MgHfZrIn in Pmma, orthorhombic, 1/1 SL by r2SCAN -> formation energy -0.17 eV/atom